First-principles data

## ordered CdTe$_{0.5}$Se$_{0.5}$ in P$\bar{4}$m2, tetragonal
PET-OMat-S (machine-learned potential) results
mixing enthalpy with respect to F$\bar{4}$3m CdTe and F$\bar{4}$3m CdSe: 12.14 meV per atom